* CuAg (space group P4/mmm): PBEsol lowest optical phonon frequency at Γ (imaginary shown as negative) 150.8 cm⁻¹
* CuPtLaCa (space group Amm2): r2SCAN+rVV10 average volume per atom 23.9 Å³ per atom
* AlGa2BP4 (space group Amm2), ε_[010] = -4.5%, uniaxial: DD-RSH-CAM theoretical electronic band gap 1.32 eV
* Au2V (space group I4/mmm): PET-OMat-S (machine-learned potential) (remark: not the ground state; without LO-TO splitting) top zone-centre optical mode 189 cm⁻¹
* Ta4WCr (space group P4/mmm): HSE06 theoretical electronic band gap 0.00 eV
* GaBa2SbO6 (space group Fm-3m): HISS+SOC conduction-band effective mass 0.24 mₑ
* AuBa2 (space group P-3m1), [11-20]–[0001] shear strain: +1.5%: HSE06 theoretical electronic band gap 0.00 eV
* sulfur(IV) oxide (space group P212121): r2SCAN+D3(BJ) lowest optical phonon frequency at Γ (imaginary shown as negative) 53.94 cm⁻¹